Simulation summary

[HSE06 on r2SCAN geometries (VASP)] elemental silicon [#227], Sc substituting for Si at an intrinsic stacking fault (ISF) on (111), charge -1, relative to its site in the bulk (remark: not checked against measurements): relative energy of the site with local hexagonal stacking at a distance of 0.4 Å from the middle of the fault = -0.154 eV, relative energy of the site with local hexagonal stacking at a distance of 2.8 Å from the middle of the fault = -0.056 eV
[HSE06 on r2SCAN geometries (VASP)] gallium(III) phosphide [#216], Mn substituting for Ga at the (110) antiphase boundary, after sliding sideways from the ideal structure, charge -1, relative to its site in the bulk (remark: not checked against measurements; the reference site may not be converged): segregation energy at a site with 3 phosphorus and 1 gallium neighbours, 0.9 Å from the fault centre = 0.529 eV, segregation energy at a site with 4 phosphorus neighbours, 2.9 Å from the fault centre = -0.133 eV
[r2SCAN (VASP)] germanium [#194], interstitial He at the I3 (T2) stacking fault on (0001), charge 0, relative to its lowest site in the bulk (remark: not checked against measurements): segregation energy at a site with 6 germanium neighbours, 0.0 Å from the fault centre = -0.006 eV, segregation energy at a site with 4 germanium neighbours, 2.9 Å from the fault centre = 0.287 eV
[PBEsol on rescaled r2SCAN geometries (VASP)] carborundum [#186], S substituting for Si at the (0001) single Shockley-type stacking fault, (3,1) in Zhdanov notation,, 4H polytype, Zhdanov numbers counted towards the Si face, charge 0, relative to its cubic site in the bulk (remark: not checked against measurements; a lower structure may be missing): segregation energy E_seg (negative if favorable) in locally cubic stacking, 0.9 Å from the fault center on the anion-face side = -0.073 eV, E_site at d = 1.6 Å from the fault center (cation-face side, hexagonal layer) = 0.018 eV